First-principles data

| Compound | Space group | Case | Method | Remark | Result |
|---|---|---|---|---|---|
| 4H-SiC | P63mc | F on C's site next to a vacancy of C, 4H polytype, charge 0, spin 1/2, on the quasi-cubic site of C and the quasi-cubic site of C, about C1 symmetry, nucleus: Si with 4 C at 1.88 to 1.92 Å, 3.11 Å from the atom with the most spin | DD-PBE0 on HSE06 geometries | the isotropic part lacks core polarization | isotropic ²⁹Si hyperfine coupling a -59.7 MHz; axial ²⁹Si hyperfine coupling b (A∥ = a + 2b) -1.57 MHz |
| Ti in place of one Ni atom 0.1 Å below the Ni/Si-terminated NiSi(010) surface | - | axes b < a < c, Ti relaxes off the site | r²SCAN+rVV10 on rescaled rev-vdW-DF2 geometries | the same calculation in rev-vdW-DF2 missed its lab check on pure metals | substitution energy (Ti taken from solid Ti, Ni returned to ferromagnetic solid Ni) 0.02 eV; segregation energy (from the like site 5.0 Å deep, negative if this site is favored) -1.49 eV |
| atomic N on the Al-terminated θ-CuAl2(001) surface | - | N at its most stable site, 1.4 atoms/nm² | rev-vdW-DF2 | this method missed its lab check on pure metals | adsorption energy (N taken from gaseous NH3 minus 3/2 H2, negative if exothermic) -0.57 eV |
| hydrogenated a-SiCN containing 39 atom % H (Si36N22C28H54 supercell) | - | reaction Si-N + HBr → Si-Br + H-N of one molecule with one Si-N bond, at one 1.76 Å bond picked as typical, with the attacked Si bonded to 1 H, 1 N and 2 C, and the leaving N to 3 Si at angles of 106° and 117° to the bond, with the molecule beside it, before it reacts | r²SCAN+rVV10 | the glass is a bond-switching model | distance from the attacked Si to the leaving N 1.79 Å; distance from the attacked Si to the molecule's Br 3.30 Å; distance from the molecule's Br to the transferred H 1.46 Å; distance from the leaving N to the transferred H 1.96 Å |
| hydroxyl-terminated monoclinic-phase HfO2(001) carrying 7.6 bridging OH groups per nm², after 7.6 OH groups per nm² were each replaced by one Cl | - | reaction OH(surface) + 1/2 Cl2(g) → Cl(surface) + 1/2 O2(g) + 1/2 H2(g), cell area 1.05 nm² | rev-vdW-DF2//r²SCAN+rVV10 | not checked against measurements | mean reaction energy (from zero up to this coverage) 1.71 eV |
| R3m-phase InGaZnO4 doped on the Ga site at Hf/(Hf + Ga) = 25 at.% (3.1×10²¹ Hf atoms/cm³) | - | host crystal with unmixed Ga and Zn layers at its undoped r2SCAN lattice constants, regularly spaced neutral dopants, without spin-orbit effects | TASK on r²SCAN geometries | not checked against measurements | dopant scattering potential for electrons (rms matrix element times cell volume, between states 1.12 Å⁻¹ apart and 2.69 eV from the band edge) 64 eV Å³ |
| GeSi3 | P-4m2 | H on Ge's site, an ordered alloy, with the pure elements as reservoirs | r²SCAN with HSE06 band edges | not checked against measurements | formation energy with Fermi level in mid gap 3.21 eV; most stable charge with Fermi level in mid gap 0.00 e |
| Al/Sc-terminated Al3Sc(111) with one Sc atom 0.2 Å below the surface replaced by Rh | - | - | rev-vdW-DF2 | - | height of Rh above the clean surface's top atoms -0.66 Å; displacement of Rh from the lattice site 0.45 Å; distance from Rh to the nearest Al 2.47 Å; Bader charge of Rh -2.15 e; largest displacement of a host atom 0.10 Å |
| clean Ru(0001) surface | - | reaction C2H3O2* + H2O → AcOH + OH* at a full inhibitor layer of acetic acid (bound by AcOH → C2H3O2* + ½ H2; 7.6 per nm²), 1.57 nm² supercell, gas pressure 10 Pa | transition-state theory on rev-vdW-DF2//r²SCAN+rVV10 | r2SCAN+rVV10 missed its lab check on layers' densities and losses; includes a rearrangement of the surface | log10 of the net rate per site in s⁻¹, ignoring competing reactions (150 °C) -9.4; log10 of the net rate per site in s⁻¹, ignoring competing reactions (250 °C) -6.7; log10 of the net rate per site in s⁻¹, ignoring competing reactions (350 °C) -5.3; log10 of the net rate per site in s⁻¹, ignoring competing reactions (450 °C) -4.4 |
| gas-phase reaction Pb(NH2)2 → Pb(NH2) + NH2 | - | - | a collision-limit estimate on ωB97M-V//PBE0-D3(BJ) | not checked against measurements | log10 of an upper bound on the high-pressure rate constant in s⁻¹ (200 °C) -10.6; log10 of an upper bound on the high-pressure rate constant in s⁻¹ (300 °C) -5.8; log10 of an upper bound on the high-pressure rate constant in s⁻¹ (400 °C) -2.4 |
| gaseous GaCl | - | name: gallium monochloride | ωB97M-V without VV10//ωB97X-D3(BJ) | - | dipole moment 2.56 D |
| H3PO4-assisted hydrolysis of the Si–O bond in Si(CH3)2(OH)-OSi(OH)3 (a low-k organosilicate cluster model) in aqueous solution | - | 3 additional explicit water molecules, 1 M etchant, associative mechanism | ωB97M-V/C-PCM//B3LYP-D4 | this method missed its lab check | Gibbs energy of the reactant complex relative to the separated reactants (25 °C) 14.0 kJ/mol; Gibbs energy of the intermediate relative to the separated reactants (adduct, 25 °C) 101.2 kJ/mol; Gibbs energy of the product complex relative to the separated reactants (25 °C) 19.4 kJ/mol |
| Si(100)-(2×1), with one H on each dimer atom | - | surface Si atom (bonded to H and 2 Si, and to C of the adsorbate; 0.1 Å above the adsorbate-free surface's top heavy atom) beside reacted CF3COOH (inserted into a surface Si-Si bond), coverage 0.85 per nm² | r²SCAN+rVV10 | other products may be lower | bond length Si-H 1.49 Å; shortest bond length Si-Si 2.34 Å; longest bond length Si-Si 2.36 Å; bond length Si-C (to the adsorbate) 1.97 Å |
| clean Cu(111) surface | - | reaction HfCp(NMe2)3 → Hf(C5H5)(NMe2)2* + NMe2* (HfCp(NMe2)3 = (cyclopentadienyl)tris(dimethylamido)hafnium) at a full inhibitor layer of benzotriazole (bound by benzotriazole → C6H4N3* + ½ H2; 4.7 per nm²), 1.48 nm² supercell, gas pressure 10 Pa | transition-state theory on r²SCAN+rVV10 | not checked against measurements; a surface atom is drawn up, over an unknown barrier; from a constrained structure, not a true saddle; the final products' energy is unknown; with estimated vibrations | log10 of the net rate per site in s⁻¹, ignoring competing reactions (150 °C) -43.1; log10 of the net rate per site in s⁻¹, ignoring competing reactions (250 °C) -35.9; log10 of the net rate per site in s⁻¹, ignoring competing reactions (350 °C) -31.0 |
| CHCHCHCHCHO/Ir(111) adsorption system | - | - | r²SCAN+rVV10//rev-vdW-DF2 | the same calculation in rev-vdW-DF2 missed its lab check; some starts fell apart, so it may be short-lived | formation energy (against CH4(g), H2O(g) and H2(g)) 4.81 eV |
| the reaction CHCC* → CH* + C2* on Si-terminated TaSi2(10-12) | - | - | harmonic transition-state theory on optB88-vdW//rev-vdW-DF2 | the same calculation in rev-vdW-DF2 missed its lab check on barriers | log10 of the backward rate constant in s⁻¹ (300 °C, per site at unit coverages) 3.7 |
| β-Si3N4(0001) slab with surface densities of 6.0 nm⁻² for Cl and 6.0 nm⁻² for NH | - | (dimethylamino)trimethylsilane adsorbed, supercell area of 1.50 nm² | HSE06-D3(BJ)//r²SCAN+rVV10 | not checked against measurements | molecular adsorption energy (negative if bound) -0.49 eV |
| amorphous SiO2 surface with a Si-CH3 density of 4.1 nm⁻² | - | Mo(CO)6 adsorbed, supercell area of 1.45 nm² | transition-state theory on rev-vdW-DF2//r²SCAN+rVV10 | not checked against measurements; one patch of a glass that a learned potential made; the slab may have a lower form | log10 of the rate constant of molecular desorption in s⁻¹ (150 °C) 12.6 |
| gas-phase reaction SiMe(OMe)3 + NH3 → SiMe(NH2)(OMe)2 + MeOH | - | - | transition-state theory on PBE0-D3(BJ) | not checked against measurements; the barrier from the reactants' complex may be much higher | log10 of the rate per molecule in s⁻¹ under 100 Pa of the co-reactant (200 °C) -11.2; log10 of the rate per molecule in s⁻¹ under 100 Pa of the co-reactant (300 °C) -8.9; log10 of the rate per molecule in s⁻¹ under 100 Pa of the co-reactant (400 °C) -7.2 |
| molecule of N2 occupying an interstice of a low-density amorphous InGaZnO4 network (mass density 5.24 g/cm³) | - | site beside a cavity, molecular N2 when q = 0, metal-bonded through only one N, N–Zn bond length 2.26 Å, n-type limit with E_F at the CBM, vs. N2 gas | DD-PBE0 | a learned potential made the glass; not checked against measurements; without dispersion; one site in one model | formation energy (charge 0) 0.19 eV |
| the reaction HCOOH* → CHOH* + O* on Mo(110) precovered with 5.3 Br per nm² | - | 1.12 nm² cell | r²SCAN+rVV10//rev-vdW-DF2 | the same calculation in rev-vdW-DF2 missed its lab check on clean surfaces' barriers; the barrier may be too high, as the path starts above the reactants' lowest state; any barrier to entering the layer is left out | energy of the transition state relative to the gas-phase reactant -0.88 eV |
| first transition state in the aqueous cleavage of the Ga-P bond of GaCl2(H2O)-PH2 (a cluster model of GaP) by acid hydrolysis with H3O⁺ | - | 3 further explicit waters, etchant at 1 mol/L, hydrolysis; at this point: H transfer | B3LYP-D4/C-PCM | - | Ga-P distance (bond to the leaving group) 2.351 Å; magnitude of the imaginary frequency 1056 cm-1 |
| gaseous Sn(NMe2)3 | - | name: tris(dimethylamido)tin | ωB97M-V without VV10//ωB97X-D3(BJ) | - | dipole moment 0.69 D |
| interstitial oxygen in amorphous gallium zinc oxide (Ga:Zn = 1:5) | - | at a site where it rests at charge 0 as a peroxide ion, with O bonded to Zn at 2.01 Å, Zn at 2.05 Å, Zn at 2.08 Å, and O bonded to Zn at 2.00 Å, Zn at 2.14 Å, Fermi level at the conduction band minimum, against ½O2 | r²SCAN | a learned potential made the glass; not checked against measurements, and a related check on crystals missed; a single hole may be bound too weakly; one site in one model; a lower form of another sort isn't counted | formation energy (charge -1) -0.04 eV |